Crystal, Space group, Case, Functional, Remark, Result
amorphous Al₂O₃ on an amorphous In₃GaZn₂O₈ substrate, -, O atom (bonded to 2 Al at 1.84 to 2.01 Å and 2 In at 2.06 to 2.29 Å; 4.4 Å from the defect's centre; 0.6 Å into the amorphous In3GaZn2O8 from the interface) at an O vacancy (charge +2; 1.2 Å into the amorphous Al2O3 from the interface) in a stack, PBEsol ΔSCF on HSE06 geometries, atoms' shifts narrowly missed their lab check; one small model of the interface; includes a wider rearrangement of the stack, "ΔBE(O 1s) vs. the interior mean of defect-free amorphous In₃GaZn₂O₈ 0.80 eV; initial-state component of the O 1s binding-energy shift, referenced to the average peak position inside the pristine a-In₃GaZn₂O₈ 0.25 eV; screening contribution to the O 1s binding-energy shift with respect to the average inside the a-In₃GaZn₂O₈ without the defect 0.55 eV"
amorphous Ga₂O₃, -, "O atom (neighbours Ga at 1.83 Å (which has 4 O), Ga at 1.88 Å (4 O), Ga at 1.90 Å (4 O); 3.37 Å from the defect) at an O vacancy holding one H (charge -1; as H on metal; the missing O was bonded to 3 Ga; nearest metals Ga at 1.9 Å, Ga at 2.0 Å, Ga at 2.2 Å, Ga at 3.0 Å and Ga at 3.2 Å)", LAK ΔSCF on r2SCAN geometries, "not checked against measurements; a learned potential made the glass; metals trap two of the electrons; without the cell's charged background, about 0.2 eV higher per unit of positive charge", O 1s binding energy relative to the average for oxygen in the defect-free film 0.37 eV
amorphous SiO2 with 4.1 Si-CH3 per nm², -, "O atom (in NO; bonded to N, and to Si of the surface) of reacted NO (turned into CH3NO (with CH3 from the slab, on Si)), coverage 0.69 per nm²", HSE06 ΔSCF on r2SCAN+rVV10 geometries, "not checked against measurements; one small patch, and a learned potential made the glass; other products may be lower", ΔBE(O 1s) vs. gas-phase H₂O (reference O bonded to 2 H) -1.61 eV
Si(001)/SiO₂/HfO₂ stack, -, O atom (bonded to 1 Si at 1.56 Å and 1 Hf at 2.00 Å with an angle of 126°; 4.0 Å from the defect's centre; 0.1 Å into the amorphous HfO2 from the SiO2/HfO2 interface nearest the channel's upper face) at an O vacancy (charge 0; 3.5 Å into the amorphous HfO2 from the SiO2/HfO2 interface nearest the channel's upper face) in a stack, r2SCAN ΔSCF on HSE06 geometries, atoms' shifts narrowly missed their lab check; one small model of the interface, O 1s binding energy shift with respect to the same atom without the defect -0.03 eV
pristine molybdenum (110) substrate, -, "O atom (bonded to C and Hf) of intact adsorbed Hf(OiPr)4, 0.65 nm⁻² coverage", r2SCAN ΔSCF on r2SCAN+rVV10 geometries, "not checked against measurements; a charge-transfer final state, so the main line may lie higher", "core-level O 1s binding-energy shift (relative to O bonded to C and Hf in gaseous Hf(OiPr)4, after adding the adsorbate-free surface's work function) -0.39 eV; final-state (screening) part of the O 1s shift (relative to O bonded to C and Hf in gaseous Hf(OiPr)4, after adding the adsorbate-free surface's work function) -1.83 eV"
amorphous Al₂O₃ on an amorphous SiO₂ substrate, -, "O atom (bonded to 1 H at 1.02 Å, 1 Si at 1.75 Å and 1 Al at 1.85 Å; bonded to the added H; 0.5 Å into the amorphous SiO2 from the interface) at interstitial H (charge +1; 0.1 Å into the amorphous Al2O3 from the interface) in a stack", r2SCAN ΔSCF on HSE06 geometries, atoms' shifts narrowly missed their lab check; one small model of the interface; includes a wider rearrangement of the stack, O 1s binding energy shift with respect to the same atom without the defect 2.36 eV
bare Pd(111), -, "O atom (bonded to H and C; donating an H bond to O) of intact adsorbed acetylacetone (enol), coverage 0.95 per nm²", r2SCAN ΔSCF on r2SCAN+rVV10 geometries, not checked against measurements, "core-level O 1s binding-energy shift (relative to O bonded to H and C in gaseous Hacac, after adding the adsorbate-free surface's work function) -1.24 eV; initial-state part of the O 1s shift (relative to O bonded to H and C in gaseous Hacac, after adding the adsorbate-free surface's work function) 1.39 eV; final-state (screening) part of the O 1s shift (relative to O bonded to H and C in gaseous Hacac, after adding the adsorbate-free surface's work function) -2.63 eV"
periclase (MgO), -, "V_{Mg}–Ti_{Mg} center, charge 0, atom: O with 1 Ti at 2.00 Å and 5 Mg at 2.14 to 2.25 Å, 2.0 Å from the defect", HSE06 ΔSCF on r2SCAN geometries, such values missed their lab check, O 1s binding energy shift with respect to the pristine bulk 0.73 eV
amorphous Ta2O5 with 4.7 OH per nm², -, "O atom (in C7H12HfNO; bonded to H and Hf, and to Ta of the surface) of the adsorbed product of the step O-Hf(C5H5)(NMe2)2* + H2O → O-Hf(C5H5)(NMe2)(OH)* + HNMe2 (earlier: HfCp(NMe2)3 binds at O-H and loses NMe2 as HNMe2), coverage 0.79 per nm²", r2SCAN ΔSCF on r2SCAN+rVV10 geometries, "not checked against measurements; one small patch, and a learned potential made the glass; the surface is metastable, as it has a lower form; the product may have lower forms", "ΔBE(O 1s) vs. gas-phase H₂O (reference O bonded to 2 H) -3.14 eV; O 1s BE shift, initial-state part (reference: O bonded to 2 H in gas-phase H₂O) 0.42 eV; final-state relaxation contribution to the O 1s chemical shift from oxygen bonded to 2 hydrogen atoms in the free H₂O molecule -3.56 eV"
Cu2O, Pn-3m, "Na on Cu's site next to Zn on Cu's site, charge -1, atom: O with 3 Cu at 1.84 to 1.91 Å, 1 Zn at 2.05 Å and 1 Na at 2.48 Å, 2.1 Å from the defect", PBEsol ΔSCF on r2SCAN geometries, "such values missed their lab check; less sure, as charge may have moved towards the hole", O 1s binding energy shift with respect to the pristine bulk -0.99 eV
hydroxyl-terminated hexagonal La₂O₃(0001) with a surface OH density of 10.0 nm⁻², -, "surface O atom (bonded to H and 2 La, and to Al of the adsorbate; donating an H bond to O; 0.1 Å above the adsorbate-free surface's top heavy atom) beside the adsorbed product of the step O-AlMe2* + H2O → O-AlMe(OH)* + CH4 (earlier: AlMe3 monomer binds at O-H and loses Me as CH4), 0.83 nm⁻² coverage", r2SCAN ΔSCF on r2SCAN+rVV10 geometries, "its lab check passed, but had no case like this; one of several forms of this termination; the surface is metastable, as it has a lower form; the substrate's O line converged slowly; the product may have lower forms; a little less sure, as it converged slowly", O 1s core-level shift with respect to the substrate line 3.20 eV; final-state contribution to the O 1s core-level shift relative to the substrate peak 1.57 eV
amorphous ternary oxide containing indium and gallium in a mole ratio of 2 to 1, -, "O atom (neighbours In at 2.06 Å (which has 5 O), In at 2.15 Å (6 O), In at 2.20 Å (6 O), In at 2.36 Å (6 O)), defect-free, melt-quenched sample 3", HSE06 ΔSCF on r2SCAN geometries, not checked against measurements; a learned potential made the glass, O 1s binding energy relative to the average for oxygen in the defect-free film 0.31 eV